| compound | case | functional | remark | result |
|---|---|---|---|---|
| tetragonal (P42/nmc) Hf0.5Zr0.5O2 doped with La on 6.25% of the cation sites, with compensating vacancies on 1.56% and uncompensated vacancies on 3.12% of the O sites | 0 GPa, Hf15Zr15La2O61 quasirandom supercell, single configuration | r2SCAN+rVV10 | the tetragonal cell is distorted, and is tetragonal only on average | mean bond distance of La to its bonded neighbours 2.427 Å; mean bond distance of Hf to its bonded neighbours 2.128 Å; mean bond distance of Zr to its bonded neighbours 2.156 Å |
| arsenic incorporated at one Si lattice site 0.4 Å beneath the ZrSi2(021) surface (Si-terminated) | in the c < a < b setting | BEEF-vdW on rescaled rev-vdW-DF2 geometries | the same calculation in rev-vdW-DF2 missed its lab check on pure metals | substitution energy of As for Si (As referenced to gas-phase AsH3 minus 3/2 H2, Si to solid Si) -1.81 eV; seg. energy (ref. like site at depth 5.3 Å, negative favors this site) -1.03 eV |